Simulation summary

[PET-OMAD-S (machine-learned potential)] orthorhombic CaB2C2 (space group #58): bulk modulus = 116 GPa
[MACE-MPA-0 (machine-learned potential)] orthorhombic Li3VSe2Te2 (space group #35): bulk modulus = 11 GPa
[PET-MAD-S 1.6 (machine-learned potential)] orthorhombic In4AlP2N3 (space group #44): bulk modulus = 106 GPa
[DFT-PBEsol] rhombohedral ZrSi5C6 (space group #146): bulk modulus = 202 GPa
[MACE-MPA-0 (machine-learned potential)] tetragonal NaAcPb2Se4 (space group #139): bulk modulus = 41 GPa
[DFT-PBEsol] MgCu5 (space group P-62m): bulk modulus = 117 GPa
[PET-OMat-S (machine-learned potential)] orthorhombic Cs2HgBr (space group #63): bulk modulus = 6 GPa
[DFT-PBEsol] Nb4TaCN4 (space group P-6m2): bulk modulus = 331 GPa
[DFT-PBEsol] monoclinic Ca2P2O7 (space group #12): bulk modulus = 96 GPa
[SevenNet-0 (machine-learned potential)] V8Ni3Pd (space group C2/m): bulk modulus = 196 GPa
[DFT-PBEsol] trigonal RbAlGeBr6 (space group #149): bulk modulus = 14 GPa
[rev-vdW-DF2] LiSnAs (space group P3m1): bulk modulus = 23 GPa